First-principles data

crystal, case, method, remark, result
"CO2 adsorbed on the O-precovered (12.1 nm⁻²), Si-terminated (112) surface of tetragonal MoSi2", 1.24 nm² cell, rev-vdW-DF2, the surface itself rearranges; the layer has a lower arrangement that the search missed; may include a further rebuilding of the surface, net Bader charge of the adsorbate 0.01 e; change in surface work function after adsorption -0.31 eV; top harmonic vibrational frequency of the adsorbed species 2337 cm⁻¹
"AB-type thermal ALD of Ru on Ru(10-15) (A = RuCp2, B = O2)", "doses: 10 Pa for 2 s then 100 Pa for 10 s, with 5 s purges", a mean-field microkinetic model on RPBE//rev-vdW-DF2 (worse than guessing on published processes), "this model missed its lab check; every site acts as a step edge in the model; the precursor already loosens a ligand as it lands; the model has no sink for the precursor's carbon, so any that stays limits growth; no sign that the precursor is stable; saturation is unsure, as dense layers rebuild the surface", "ALD process window, max. temperature (50–400 °C scanned) 225 °C"